Simulation summary

Q: What does r²SCAN and r²SCAN+rVV10 give for La2CaSe4 (No. 122)?
A: The high-frequency dielectric constant ε∞ is 7.65, the ionic permittivity is 12.4, the optical index n is 2.77, the birefringence δ is 0.017, the normal-incidence reflectance below the band gap is 0.220 and the electronic polarizability is 30.1 Å³ per formula unit.

Task: estimate the r²SCAN+SOC result for LaAuO (P4/nmm) (remark: The undoped crystal's own electrons and holes change the coefficient by 10 μV/K or more up to 10¹⁹ per cm³ at 600 K and up to 10²⁰ at 900 K, and the second set's often at heavier doping and lower temperature too. Those values, of which some even have their sign reversed, hang on the gap, and on giving electrons and holes the same relaxation time. r2SCAN usually makes a gap too narrow. HSE06 gives these bands a gap of 0.34 eV).
Answer: intrinsic charge-carrier density (ni, 300 K) 8.2e+15 cm^-3, intrinsic charge-carrier density (ni, 600 K) 1.6e+18 cm^-3 and intrinsic charge-carrier density (ni, 900 K) 1.2e+19 cm^-3

Task: estimate the r²SCAN result for C49 hafnium disilicide.
Answer: electron–phonon coupling constant λ 0.25, share of the total EPC constant due to the three lowest-frequency phonon branches 23 %, critical temperature for superconductivity 0.00 K, anisotropic Tc 0.00 K, γ (with electron-phonon mass enhancement) 1.9 mJ/(K² mol of formula units) and N_↑(EF) + N_↓(EF) 0.21 per eV per atom

Task: estimate the HSE06+SOC result for n-type conduction in ScBiBa2O5 (No. 36).
Answer: largest ratio of power factor to scattering time at 300 K 14 ×10¹⁰ W/(m K² s), largest ratio of power factor to scattering time at 600 K 28 ×10¹⁰ W/(m K² s) and largest ratio of power factor to scattering time at 900 K 36 ×10¹⁰ W/(m K² s)